Calculated properties

1. W6PtAl in #200: HSE12s wavenumber of the lowest-lying optical phonon at the Brillouin zone centre (negative if imaginary) 110.9 cm-1
2. LaPbSbO6 in P312, at 20 GPa: DD-r2SCANH calculated energy gap 5.21 eV
3. Hf4PtS6Se4 in #156: HSE06+D3(BJ) conduction-band effective mass 0.56 m_e
4. Si3C in #156, P = 12 GPa: SOGGA average DOS within approximately ±0.4 eV of the Fermi level 0.297 states/eV per atom
5. W2RuCu in Cmmm, on the lattice of W2RuPt: SOGGA11 average DOS within approximately ±0.2 eV of the Fermi level 0.647 states/eV per atom
6. Mg2CdZn3Se6 in P3m1: PBEsol formation energy from the elements -0.81 eV per atom
7. TaNbCr4 in #119: r2SCAN density ρ 9.728 g/cc, average distance from each atom to its closest neighbor 2.579 Å, average distance between Ta and its 16 nearest neighbours 2.894 Å, average distance between Nb and its 16 nearest neighbours 2.894 Å
8. AgCuHgGeSe4 in #82, ε_biax = +1% in the (100) plane, all other strains zero: r2SCAN average distance from each atom to its closest neighbor 2.483 Å, minimum first-shell distance around Ag 2.645 Å, d_max from Ag to its first coordination shell 2.646 Å
9. Ti2ZrAl5 in #139: PET-OMAD-S (machine-learned potential) bulk modulus B0 104 GPa
10. ScWN3 in #11: r2SCAN Hill-averaged shear modulus GH 61.78 GPa, VRH-averaged elastic modulus E 161.9 GPa, Poisson's ratio (Hill) 0.311, vL (polycrystal) 5.889 km/s, vt (polycrystal) 3.087 km/s, Debye temperature from elastic constants 427.8 K
11. CuIrSiS4 in #74: r2SCAN conduction-band effective mass 0.43 m_e
12. YCrSi in #129: r2SCAN (remark: not the ground state; doubtful) average DOS within approximately ±0.2 eV of the Fermi level 1.098 states/eV per atom
13. TaMoRhPt in #47: r2SCAN a 3.912 Å, unit cell dimension b 3.919 Å, c-axis length 3.993 Å, density ρ 15.60 g/cc, average distance from each atom to its closest neighbor 2.769 Å
14. YCuIn3 in #107: r2SCAN formation energy from the elements -0.35 eV per atom
15. Y6InBiO2 in #225, +0.5% strain applied along the [110] axis: PBEsol (remark: without LO-TO splitting) top zone-centre optical mode 383 cm-1
16. FePt2Ni in #123, -1.5% strain applied along the [001] axis: EAM (force field) strain energy per atom 0.472 meV/atom, axial stress under uniaxial loading (tensile positive) -0.747 GPa
17. Al2C3N6 in #167: r2SCAN+SOC atomic volume 10.6 Å³ per atom
18. Sc2N in P63mc: r2SCAN+SOC calculated energy gap 0.00 eV
19. Ga4GeP2Se in #121: PBEsol (remark: without LO-TO splitting) top zone-centre optical mode 343 cm-1
20. RhNiP in #216: OFR2 formation energy from the elements -0.62 eV per atom
21. Cd3Zn2Se2Te3 in #160, biaxially strained by +0.75% in the (0001) plane: HSE06 out-of-plane strain ε⊥ for the (0001) orientation -0.529 %
22. WRuAl2 in #139: MACE-MPA-0 (machine-learned potential) Hill-averaged shear modulus GH 41.05 GPa, VRH-averaged elastic modulus E 115.4 GPa, elastic constant C11 265.0 GPa, elastic constant C12 244.2 GPa, elastic constant C13 184.5 GPa, elastic constant C33 192.9 GPa
23. Ba2MgMoO6 in Fm-3m: r2SCAN+D3(BJ) average high-frequency dielectric constant 4.542, long-wavelength refractive index n∞ averaged over polarisation directions 2.131, birefringence Δn (ne − no) 0.000
24. Li2LaAlO4 in I-42m: optB88-vdW elastic constant C13 78.43 GPa, elastic constant C33 139.0 GPa, elastic constant C44 50.39 GPa, Poisson's ratio (Hill) 0.299, vL (polycrystal) 6.514 km/s, vt (polycrystal) 3.488 km/s